DFT results

DFT-PBEsol run on rhombohedral scandium aluminate in R3c, at 2.5 GPa finished: lowest Γ-point phonon frequency excluding acoustic modes (imaginary reported as negative) = 238.7 1/cm
DFT-PBE run on orthorhombic MoMn5Ir2 in Amm2, (010)-plane biaxial strain: +0.8% finished: near-Fermi-level density of states (DOS, window half-width ≈ 0.2 eV) = 1.159 states/eV per atom